First-principles data

indium gallium zinc oxide (P2/m), hydrogen–oxygen complex (H_i–O_i), Ga and Zn ordered in rows, charge -1, C1 but nearly Cs symmetry, atom: the defect's H, with 1 O as neighbours by r2SCAN meta-GGA (remark: the defect has a further local mode, which wasn't calculated) → on-site force constant along the stiffest axis (all other atoms fixed) 50.4 eV/Å², intermediate principal value of the onsite force-constant tensor Φii (all other atoms clamped) 2.35 eV/Å², lowest eigenvalue of the single-atom Hessian (all other atoms frozen) 1.58 eV/Å², harmonic ZPE(H) − ZPE(D) 91 meV
quartz (silicon(IV) oxide) (P3_221), phosphorus–sulfur complex (PSi–SO), charge +1, C1 symmetry, atom: the defect's P, with 3 O and 1 S as neighbours by r2SCAN meta-GGA → on-site force constant along the stiffest axis (all other atoms fixed) 64.4 eV/Å², intermediate principal value of the onsite force-constant tensor Φii (all other atoms clamped) 58.3 eV/Å², lowest eigenvalue of the single-atom Hessian (all other atoms frozen) 42.3 eV/Å²
c-elemental silicon, tin–nitrogen complex (Sn_Si–N_i), charge +1, Cs symmetry, atom: the defect's N, with 3 Si as neighbours by r2SCAN meta-GGA (remark: the structure may be metastable in r2SCAN) → on-site force constant along the stiffest axis (all other atoms fixed) 36.6 eV/Å², intermediate principal value of the onsite force-constant tensor Φii (all other atoms clamped) 24.6 eV/Å², lowest eigenvalue of the single-atom Hessian (all other atoms frozen) 3.58 eV/Å²
hafnium zirconate (Pc), scandium–hydrogen complex (Sc_Hf–H_i), polar orthorhombic phase, Hf and Zr in alternate (001) planes, charge 0, C1 symmetry, atom: the defect's H, with 1 O, 1 Sc and 1 Zr as neighbours by r2SCAN meta-GGA → on-site force constant along the stiffest axis (all other atoms fixed) 45.8 eV/Å², intermediate principal value of the onsite force-constant tensor Φii (all other atoms clamped) 2.75 eV/Å², lowest eigenvalue of the single-atom Hessian (all other atoms frozen) 2.09 eV/Å², harmonic ZPE(H) − ZPE(D) 91 meV
4H-SiC (P63mc), O on C's site next to P on Si's site, 4H polytype, charge +1, Cs symmetry, atom: the defect's O, with 3 Si as neighbours by r2SCAN meta-GGA → on-site force constant along the stiffest axis (all other atoms fixed) 17.7 eV/Å², intermediate principal value of the onsite force-constant tensor Φii (all other atoms clamped) 16.7 eV/Å², lowest eigenvalue of the single-atom Hessian (all other atoms frozen) 11.1 eV/Å²
boron nitride (F-43m), interstitial hydrogen atom (H_i), charge -1, C3v symmetry, atom: the defect's H, with 1 B as neighbours by r2SCAN meta-GGA → on-site force constant along the stiffest axis (all other atoms fixed) 24.7 eV/Å², intermediate principal value of the onsite force-constant tensor Φii (all other atoms clamped) 13.1 eV/Å², lowest eigenvalue of the single-atom Hessian (all other atoms frozen) 13.0 eV/Å², harmonic ZPE(H) − ZPE(D) 113 meV
Si2N2O (Cmc21), C on N's site next to C on N's site, charge 0, C1 symmetry, atom: one of the defect's two C, with 3 Si as neighbours by r2SCAN meta-GGA → on-site force constant along the stiffest axis (all other atoms fixed) 37.1 eV/Å², intermediate principal value of the onsite force-constant tensor Φii (all other atoms clamped) 35.7 eV/Å², lowest eigenvalue of the single-atom Hessian (all other atoms frozen) 8.58 eV/Å²
α-aluminum(III) oxide, fluorine–hydrogen complex (F_O–H_i), charge 0, C1 symmetry, atom: the defect's F, with 3 Al and 1 H as neighbours by r2SCAN meta-GGA → on-site force constant along the stiffest axis (all other atoms fixed) 17.8 eV/Å², intermediate principal value of the onsite force-constant tensor Φii (all other atoms clamped) 13.6 eV/Å², lowest eigenvalue of the single-atom Hessian (all other atoms frozen) 7.63 eV/Å²
monoclinic hafnium(IV) oxide, magnesium–silicon complex (MgHf–SiHf), charge -2, C1 symmetry, atom: the defect's Si, with 4 O as neighbours by r2SCAN meta-GGA → on-site force constant along the stiffest axis (all other atoms fixed) 43.2 eV/Å², intermediate principal value of the onsite force-constant tensor Φii (all other atoms clamped) 39.5 eV/Å², lowest eigenvalue of the single-atom Hessian (all other atoms frozen) 27.7 eV/Å²
bixbyite diindium trioxide (Ia-3), aluminum–carbon complex (AlIn–CO), charge +4, C1 symmetry, atom: the defect's C, with 2 O and 1 Al as neighbours by r2SCAN meta-GGA (remark: further local modes may be missing) → on-site force constant along the stiffest axis (all other atoms fixed) 59.5 eV/Å², intermediate principal value of the onsite force-constant tensor Φii (all other atoms clamped) 58.5 eV/Å², lowest eigenvalue of the single-atom Hessian (all other atoms frozen) 8.10 eV/Å²
cubic calcium difluoride, oxygen–hydrogen complex (O_F–H_i), charge 0, C3v symmetry, atom: the defect's O, with 1 H, 4 Ca and 6 F as neighbours by r2SCAN meta-GGA → on-site force constant along the stiffest axis (all other atoms fixed) 54.5 eV/Å², intermediate principal value of the onsite force-constant tensor Φii (all other atoms clamped) 6.27 eV/Å², lowest eigenvalue of the single-atom Hessian (all other atoms frozen) 6.21 eV/Å²
cubic diamond (carbon), magnesium–nitrogen complex (MgC–NC), charge +1, C3v symmetry, atom: the defect's N, with 3 C and 1 Mg as neighbours by r2SCAN meta-GGA → on-site force constant along the stiffest axis (all other atoms fixed) 48.6 eV/Å², intermediate principal value of the onsite force-constant tensor Φii (all other atoms clamped) 41.5 eV/Å², lowest eigenvalue of the single-atom Hessian (all other atoms frozen) 41.0 eV/Å²
rutile germanium(IV) oxide (P4_2/mnm), gallium–hydrogen complex (Ga_Ge–H_i), charge 0, C1 symmetry, atom: the defect's H, with 1 O as neighbours by r2SCAN meta-GGA → on-site force constant along the stiffest axis (all other atoms fixed) 40.0 eV/Å², intermediate principal value of the onsite force-constant tensor Φii (all other atoms clamped) 5.81 eV/Å², lowest eigenvalue of the single-atom Hessian (all other atoms frozen) 2.48 eV/Å², harmonic ZPE(H) − ZPE(D) 95 meV
zinc-blende ZnSe (F-43m), N on Se's site next to interstitial H, charge 0, C3v symmetry, atom: the defect's N, with 1 H and 3 Zn as neighbours by r2SCAN meta-GGA → on-site force constant along the stiffest axis (all other atoms fixed) 43.4 eV/Å², intermediate principal value of the onsite force-constant tensor Φii (all other atoms clamped) 14.5 eV/Å², lowest eigenvalue of the single-atom Hessian (all other atoms frozen) 14.5 eV/Å²
wurtzite gallium mononitride, lithium–lithium complex (Li_Ga–Li_i), charge -1, Cs symmetry, atom: the defect's Li with the longer distance to its nearest N, with 5 N, 1 Li and 4 Ga as neighbours by r2SCAN meta-GGA (remark: further local modes may be missing) → on-site force constant along the stiffest axis (all other atoms fixed) 8.99 eV/Å², intermediate principal value of the onsite force-constant tensor Φii (all other atoms clamped) 5.24 eV/Å², lowest eigenvalue of the single-atom Hessian (all other atoms frozen) 3.66 eV/Å²
beta-trisilicon tetranitride (P6_3/m), nitrogen-on-silicon antisite defect (NSi), charge +2, Cs symmetry, atom: the defect's N, with 3 N as neighbours by r2SCAN meta-GGA → on-site force constant along the stiffest axis (all other atoms fixed) 53.1 eV/Å², intermediate principal value of the onsite force-constant tensor Φii (all other atoms clamped) 47.5 eV/Å², lowest eigenvalue of the single-atom Hessian (all other atoms frozen) 13.8 eV/Å²
hexagonal La2O3 (P-3m1), N on O's site next to interstitial H, charge 0, at a 6-fold site of O, C3v symmetry, atom: the defect's H, with 1 N and 3 La as neighbours by r2SCAN meta-GGA → on-site force constant along the stiffest axis (all other atoms fixed) 39.9 eV/Å², intermediate principal value of the onsite force-constant tensor Φii (all other atoms clamped) 2.41 eV/Å², lowest eigenvalue of the single-atom Hessian (all other atoms frozen) 2.33 eV/Å², harmonic ZPE(H) − ZPE(D) 86 meV
α-germanium, phosphorus–fluorine complex (P_Ge–F_i), at the measured lattice, charge 0, C3v symmetry, atom: the defect's F, with 4 Ge as neighbours by r2SCAN meta-GGA (remark: the cell may be too small) → on-site force constant along the stiffest axis (all other atoms fixed) 5.32 eV/Å², intermediate principal value of the onsite force-constant tensor Φii (all other atoms clamped) 3.35 eV/Å², lowest eigenvalue of the single-atom Hessian (all other atoms frozen) 3.29 eV/Å²
beta-gallium sesquioxide (C2/m), beryllium–sulfur complex (BeGa–SO), charge +3, at a 6-fold site of Ga and a 4-fold site of O, C1 but nearly Cs symmetry, atom: the defect's Be, with 3 O and 1 S as neighbours by r2SCAN meta-GGA (remark: the structure may be metastable in r2SCAN) → on-site force constant along the stiffest axis (all other atoms fixed) 17.8 eV/Å², intermediate principal value of the onsite force-constant tensor Φii (all other atoms clamped) 14.0 eV/Å², lowest eigenvalue of the single-atom Hessian (all other atoms frozen) 9.24 eV/Å²
zincblende gallium monophosphide, phosphorus-on-gallium antisite defect (PGa), charge +2, Td symmetry, atom: the defect's P, with 4 P as neighbours by r2SCAN meta-GGA (remark: further local modes may be missing) → on-site force constant along the stiffest axis (all other atoms fixed) 13.4 eV/Å², intermediate principal value of the onsite force-constant tensor Φii (all other atoms clamped) 13.4 eV/Å², lowest eigenvalue of the single-atom Hessian (all other atoms frozen) 13.4 eV/Å²
m-zirconium(IV) oxide, chlorine–nitrogen complex (ClO–NO), charge +3, at a 3-fold site of O, C1 symmetry, atom: the defect's N, with 1 O and 2 Zr as neighbours by r2SCAN meta-GGA → on-site force constant along the stiffest axis (all other atoms fixed) 31.8 eV/Å², intermediate principal value of the onsite force-constant tensor Φii (all other atoms clamped) 15.8 eV/Å², lowest eigenvalue of the single-atom Hessian (all other atoms frozen) 5.74 eV/Å²
wurtzite aluminium nitride, nitrogen self-interstitial (N_i), charge +1, Cs symmetry, atom: the defect's N, with 1 N and 2 Al as neighbours by r2SCAN meta-GGA → on-site force constant along the stiffest axis (all other atoms fixed) 63.2 eV/Å², intermediate principal value of the onsite force-constant tensor Φii (all other atoms clamped) 19.9 eV/Å², lowest eigenvalue of the single-atom Hessian (all other atoms frozen) 3.85 eV/Å²